r2SCAN+rVV10 gives HfGeS3 (space group Pnma) a specific heat at constant volume at 298 K of 0.327 J g⁻¹ K⁻¹.

r2SCAN gives Sr3Ge2O7 (space group I4/mmm) a specific heat at constant volume at 298 K of 0.462 J g⁻¹ K⁻¹.

r2SCAN+U predicts that CaCrP2O7 (space group P-1) has a specific heat at constant volume at 298 K of 0.679 J g⁻¹ K⁻¹.

r2SCAN+U gives cobalt manganese vanadium oxide (CoMnV4O12) (space group P1) a specific heat at constant volume at 298 K of 0.646 J g⁻¹ K⁻¹.

r2SCAN+rVV10 gives Sr3AlP3 (space group Cmce) a specific heat at constant volume at 298 K of 0.419 J g⁻¹ K⁻¹.

r2SCAN+rVV10 gives cesium gadolinium cadmium telluride (CsGdCdTe3) (space group Cmcm) a specific heat at constant volume at 298 K of 0.187 J g⁻¹ K⁻¹.

r2SCAN+rVV10 gives RbAgTe (space group P63/mmc) a specific heat at constant volume at 298 K of 0.229 J g⁻¹ K⁻¹.

r2SCAN+U gives manganese scandium oxide (MnSc2O4) (space group Fd-3m) a specific heat at constant volume at 298 K of 0.648 J g⁻¹ K⁻¹.

r2SCAN gives huntite-type neodymium gallium borate a specific heat at constant volume at 298 K of 0.528 J g⁻¹ K⁻¹.

r2SCAN+U gives CaFe3O(PO4)3 (space group P21/m) a specific heat at constant volume at 298 K of 0.657 J g⁻¹ K⁻¹.

r2SCAN predicts that Cu3NbTeSe3 (space group R3m) has a specific heat at constant volume at 298 K of 0.292 J g⁻¹ K⁻¹.

r2SCAN predicts that SrGeS2 (space group Pm) has a specific heat at constant volume at 298 K of 0.416 J g⁻¹ K⁻¹.

r2SCAN gives lithium titanyl arsenate (LiTiO(AsO4)) (space group Pnma) a specific heat at constant volume at 298 K of 0.685 J g⁻¹ K⁻¹.

r2SCAN gives barium aluminum nitride (Ba3Al2N4) (space group Pnna) a specific heat at constant volume at 298 K of 0.342 J g⁻¹ K⁻¹.

r2SCAN predicts that manganese silicon nitride (MnSiN2) (space group Pna21) has a specific heat at constant volume at 298 K of 0.577 J g⁻¹ K⁻¹.

r2SCAN+rVV10 gives ZnS2O6F2 (space group P-3) a specific heat at constant volume at 298 K of 0.682 J g⁻¹ K⁻¹.